Within r²SCAN, ordered Hf0.25Ti0.75 (P6/mmm) is found to have a formation energy per atom of -0.01 eV per atom. Within r2SCAN+D4, C3H8S2 (P2_1/c) is found to have a mean atomic volume of 10.3 Å³ per atom. In experiments on ZnMoO4 (P2/c), the band gap is 3.22 eV (wolframite). Within DD-r2SCANH with spin-orbit coupling, zinc molybdenum oxide (P2/c) is found to have a computed Eg of 3.99 eV. Within r2SCAN+U, MgV4O10 (P-1) is found to have a maximum local moment m_max of 0.67 μ_B, a spontaneous magnetization of 0.00 T and an energy of the lowest non-ferromagnetic order relative to the ferromagnetic state of -5 meV per magnetic atom. Within r²SCAN, HfNb5C6 (C2/m) is found to have a formation energy per atom of -0.72 eV per atom. Within r²SCAN, the (-113) surface of CaAgF5 (P-1) is found to have a surface energy γ of 0.33 J/m2. Within r²SCAN, Nd2Sn2O7 (Fd-3m) is found to have a mass per unit volume of 7.08 g/cm^3 and an E_compound − E_competing phases of -123 meV per atom. Within r2SCAN+U, La2Ni2O5 (C2/c) is found to have a mean atomic volume of 12.7 Å³ per atom.